Ga<sub>4</sub>LaSr in I-4m2 by vdW-DF2 => mean atomic volume 27 Å3/atom
IrTl<sub>4</sub>O<sub>4</sub> in C2/m by MACE-MPA-0 (machine-learned potential) (remark: doubtful: it relaxed to a cell whose proportions differ from the given one's by over 8%) => lowest zone-center optical phonon frequency (negative if imaginary) 29.43 cm^-1
beta-NaFeO2-type magnesium silicon nitride, under biaxial strain of +2.25% in the (100) plane, other dimensions fixed by r2SCAN => strain energy 14.36 meV/atom, average in-plane normal stress (+ tensile, − compressive) 9.219 GPa
BiNa<sub>2</sub>KBr<sub>6</sub> in R3, -0.8% (0001) biaxial strain by WC => calculated minimum direct band gap 3.644 eV
SnSe<sub>2</sub> (tin(IV) selenide) in I-42d, under uniaxial strain of -1.5% in the [110] direction by vdW-DF2 (remark: doubtful: it relaxed to a cell whose proportions differ from the given one's by over 8%) => lowest zone-center optical phonon frequency (negative if imaginary) 20.93 cm^-1
HgCdMg<sub>2</sub>Se<sub>4</sub> in Pm by MACE-MPA-0 (machine-learned potential) => mean atomic volume 30 Å3/atom
SnZrTe<sub>4</sub> in P3m1 by rVV10 => formation energy per atom -0.4 eV atom⁻¹
Ta2CuAl5 in P4/mmm by PBEsol (remark: without LO-TO splitting) => highest phonon wavenumber at q = 0 (without LO–TO splitting) 356 cm^-1